Within r2SCAN+rVV10, hydroxylated β-Ga2O3(010), with 5.8 terminal OH and 5.8 bridging OH per nm², after replacing 2.9 OH per nm² by Cl (1.37 nm² cell) (remark: from a provisional projection) is found to have an average Cl–Ga ICOHP of added Cl bonded to 1 Ga of -6.20 eV and a mean ICOBI per Cl–Ga bond, added Cl with 1 Ga neighbors of 0.76. Within r2SCAN+rVV10, Cl-covered GaAs(110) at a coverage of 8.9 Cl atoms/nm², starting from the clean surface (in-plane supercell area: 1.35 nm2) (remark: a rebuilt layer, which a real surface needn't reach; from a provisional projection) is found to have an average Cl–Ga ICOHP of added Cl bonded to 2 Ga of -4.21 eV and a mean ICOBI per Cl–Ga bond, added Cl with 2 Ga neighbors of 0.57.